Formula; Space group; Theory; Result
KAtBr2; R-3m; r2SCAN+rVV10 shifted to the HSE06 gap; E_onset (direct absorption, α = 10/μm) 4.30 eV
tetragonal Ti5CrMn4; P4/mmm; r2SCAN meta-GGA; "mean Bader charge on titanium atoms 1.10 e; mean Bader charge on chromium atoms -0.73 e; mean Bader charge on manganese atoms -1.19 e"